monoclinic Zn3CaF8 (Cm), neutral vacant F site (site 2 of 8), supercell of 36 atoms
functional: r2SCAN
M_tot per cell: 1 μB
largest atomic spin magnetic moment: 0.096 μB

InAl4P4As (Imm2), neutral Al vacancy (site 2 of 4), 30-atom cell
functional: r2SCAN
remark: doubtful: the moment doesn't fit the electron count, so bands are partly filled on this k-mesh
M_tot per cell: 2.292 μB
largest atomic spin magnetic moment: 0.368 μB

cubic AlCoMn2 (F-43m), W-on-Co substitution, 1/8 substitution
functional: r2SCAN+rVV10
remark: doubtful
M_tot per cell: 61 μB
largest atomic spin magnetic moment: 3.649 μB

orthorhombic Fr2AsP2 (Fmmm), neutral vacant P site, supercell of 30 atoms
functional: r2SCAN
M_tot per cell: 1 μB
largest atomic spin magnetic moment: 0.229 μB

CaGe2O5 (Pbam), Na substituting for Ca, 1 in 4
functional: r2SCAN
M_tot per cell: 1 μB
largest atomic spin magnetic moment: 0.290 μB

monoclinic CoAuK2O4 (Pm), Mn-on-Co substitution, 1/4 substitution
functional: r2SCAN+rVV10
M_tot per cell: 10 μB
largest atomic spin magnetic moment: 3.277 μB

monoclinic AlGaBAs3 (Cm), neutral vacant As site (site 2 of 3), supercell of 36 atoms
functional: LDA
remark: doubtful: the moment doesn't fit the electron count, so bands are partly filled on this k-mesh
M_tot per cell: 0.548 μB
largest atomic spin magnetic moment: 0.226 μB

rhombohedral Tl2ScRbI6 (R3), Pb-on-Tl substitution (site 1 of 2), 1/6 substitution
functional: HSE06
remark: doubtful
M_tot per cell: 1 μB

Ga2GeO5 (Pnnm), Be substituting for Ga (6-fold site), 1 in 8
functional: r2SCAN+D3(BJ)-ATM
M_tot per cell: 1 μB
largest atomic spin magnetic moment: 0.711 μB

trigonal GaNiTlF6 (P312), neutral native Tl interstitial, supercell of 27 atoms
functional: WC
M_tot per cell: 5 μB
largest atomic spin magnetic moment: 1.544 μB

rhombohedral MnB2GeO6 (R-3), Sn-on-B substitution, 1/8 substitution
functional: PBEsol
remark: doubtful: the moment doesn't fit the electron count, so bands are partly filled on this k-mesh
M_tot per cell: 19.67 μB
largest atomic spin magnetic moment: 4.248 μB

stannite CdCu2SiTe4, Hf-on-Cd substitution, 1/4 substitution
functional: DD-r2SCANH
remark: doubtful
M_tot per cell: 0.000 μB

cubic AlCuRu (F-43m), Mo-on-Ru substitution, Mo doping level: 25%
functional: PBEsol
remark: doubtful: the moment doesn't fit the electron count, so bands are partly filled on this k-mesh
M_tot per cell: 1.054 μB
largest atomic spin magnetic moment: 0.279 μB

BiTaO4 (P-1), Rh substituting for Ta (site 1 of 2), 1 in 4
functional: PBEsol
remark: doubtful: the moment doesn't fit the electron count, so bands are partly filled on this k-mesh
M_tot per cell: 1.834 μB
largest atomic spin magnetic moment: 0.612 μB

cubic NbRb2Cl6 (Fm-3m), vanadium-on-Nb substitution, 1/4 substitution
functional: r2SCAN
M_tot per cell: 4 μB

trigonal Zr2Hf2S5Se3 (P3m1), As-on-S substitution (site 5 of 5), 1/15 substitution
functional: vdW-DF-cx
remark: doubtful
M_tot per cell: 0.125 μB
largest atomic spin magnetic moment: 0.028 μB